Gd3Se4O12F in P63mc was studied in HSE, where its theoretical minimum direct band gap equals 5.59 eV.

Cu2Rh2Fe in R-3m was studied in r²SCAN, where its formation energy from the elements equals -0.01 eV/atom.

Sc2SbS in R3m was studied in r²SCAN, where its average net Bader charge per Sc atom equals 1.57 e, its average net Bader charge per Sb atom equals -1.49 e and its average net Bader charge per S atom equals -1.65 e.

Within r2SCAN+rVV10, KAsSe2 in Cc is found to have a nearest-neighbour As–Se distance of 2.30 Å and a nearest-neighbour K–Se distance of 3.18 Å.

Cu2UCeAs2O2 in P4mm was studied in r²SCAN, where its electronic density of states N(EF) with SO coupling equals 0.64 per eV per atom.

CrI2Cl in C2/m was studied in r2SCAN+U+rVV10 shifted to the HSE06 gap, where its zero-frequency electronic refractive index equals 2.34, its high-frequency relative permittivity equals 5.48, its real refractive index (589 nm) equals 2.73, its optical birefringence (λ → ∞) equals 0.303, its birefringence (λ = 589 nm) equals 0.588 and its photon energy at which the direct absorption coefficient reaches 1 μm⁻¹ equals 2.21 eV.

Within r²SCAN, InNi2Sc in Pmma is found to have a zz component of the Sc electric-field-gradient tensor in its principal axis system of 2.07 ×10²¹ V/m², a quadrupole asymmetry parameter for scandium of 0.39, a modulus of the scandium nuclear quadrupole coupling e²Qq/h of 11.0 MHz, a max. NQR freq. (Sc) of 2.32 MHz, a zz component of the In electric-field-gradient tensor in its principal axis system of 5.99 ×10²¹ V/m² and a quadrupole asymmetry parameter for indium of 0.45.

Ni3Y2P in Fmmm was studied in r²SCAN, where its width of the energy range where the principal components of Re ε differ in sign equals 0.00 eV and its absorptive part ε2 of the interband dielectric function averaged from 800 to 2500 nm equals 50.

Within r2SCAN+rVV10, PdCoSb6 in C2/m is found to have a Sb 5p PDOS per atom integrated over occupied states of 3.3 and an occupied Sb 5p band center relative to the Fermi level of -3.65 eV.

Within r²SCAN, Y2Co5Ge4 in Fmmm is found to have a nearest-neighbour Co–Ge distance of 2.28 Å and a nearest-neighbour Y–Ge distance of 3.07 Å.

Within r2SCAN+U, CuCoGaO4 in Imma is found to have a Cu 3d PDOS per atom integrated over occupied states of 9.0, a normalized first moment of the occupied Cu 3d projected density of states about the VBM of -5.04 eV, a Co 3d PDOS per atom integrated over occupied states of 7.1, a normalized first moment of the occupied Co 3d projected density of states about the VBM of -2.86 eV, a Ga 4s PDOS per atom integrated over occupied states of 0.5 and a normalized first moment of the occupied Ga 4s projected density of states about the VBM of -6.30 eV.

Within r²SCAN, LiHI in Immm is found to have a r2SCAN Eg w/o SOC of 5.19 eV.

CsSnF3 in Pnma was studied in r²SCAN, where its DOS effective mass md* of the conduction band equals 2.6 m₀, its conduction band effective density of states Nc at 300 K equals 1.1e+20 cm^-3, its energy separation to the next conduction band equals 0.00 eV, its hole effective mass mp* equals 2.2 m₀, its hole DOS mass mdh equals 4.0 m₀ and its valence-band effective DOS at 300 K equals 2e+20 cm^-3.

Within r²SCAN, Ni3Te2Se4 in C2/m is found to have a bulk modulus K of 73 GPa.

Al2Zn4Ag3 in C2/m was studied in r²SCAN, where its zz component of the Al electric-field-gradient tensor in its principal axis system equals -0.90 ×10²¹ V/m², its quadrupole asymmetry parameter for aluminum equals 0.96, its modulus of the aluminum nuclear quadrupole coupling e²Qq/h equals 3.18 MHz and its max. NQR freq. (Al) equals 0.845 MHz.

Within r2SCAN+rVV10, TiPu2Rb2Se6 in C2/m is found to have a Pu spin moment magnitude (with SOC) of 4.57 μ_B, a Ti spin moment magnitude (with SOC) of 0.25 μ_B and a total spin moment (SOC included) of 9.71 μB per formula unit.

BaPr2Sc2O7 in P42/mnm was studied in r²SCAN, where its VB1–VB2 splitting equals 0.00 eV.

IrPdZnAl in P4mm was studied in r²SCAN, where its C11 equals 288 GPa, its C12 equals 163 GPa, its C13 equals 163 GPa, its C33 equals 247 GPa, its C44 equals 108 GPa and its C66 equals 118 GPa.

Al16Ni9La2 in Immm was studied in r²SCAN, where its lanthanum 5d density of states at the Fermi energy per eV per lanthanum atom equals 0.54, its lanthanum 4f density of states at the Fermi energy per eV per lanthanum atom equals 0.067, its nickel 3d density of states at the Fermi energy per eV per nickel atom equals 0.30 and its aluminum 3p density of states at the Fermi energy per eV per aluminum atom equals 0.21.

Within r2SCAN+rVV10, C5H5AgO4 in C2/c is found to have an O 2p PDOS per atom integrated over occupied states of 4.6 and a normalized first moment of the occupied O 2p projected density of states about the VBM of -4.76 eV.

Al2CoO4 in P3m1 was studied in r2SCAN+U, where its shear modulus G equals 101 GPa, its tensile modulus equals 262 GPa, its transverse contraction ratio equals 0.29, its density equals 4.41 g/cm^3, its B equals 210 GPa and its universal anisotropic index equals 0.76. Measurements on Al2CoO4 (Fd-3m) find a Young's modulus of 285 GPa (ceramic, 298 K, extrapolated to zero porosity) and a density of 4.37 g/cm³ (291 K).

IrRuLa2Ge4 in Amm2 was studied in r²SCAN, where its absorptive part of the interband relative permittivity at 0.5 eV equals 52, its absorptive part of the interband relative permittivity at 0.75 eV equals 34, its absorptive part of the interband relative permittivity at 1 eV equals 28, its absorptive part of the interband relative permittivity at 1.25 eV equals 17, its absorptive part of the interband relative permittivity at 1.5 eV equals 18 and its absorptive part of the interband relative permittivity at 2 eV equals 13.

Within r²SCAN, PbCaBa in Pnma is found to have a zz component of the Ba electric-field-gradient tensor in its principal axis system of 6.02 ×10²¹ V/m², a quadrupole asymmetry parameter for barium of 0.37, a modulus of the barium nuclear quadrupole coupling e²Qq/h of 34.4 MHz, a max. NQR freq. (Ba) of 17.6 MHz, a zz component of the Ca electric-field-gradient tensor in its principal axis system of -0.40 ×10²¹ V/m² and a quadrupole asymmetry parameter for calcium of 0.55.

Within r²SCAN, AuPd8Ba3 in R3m is found to have a maximum ρλ over the transport axes of 22.1 ×10⁻¹⁶ Ω m².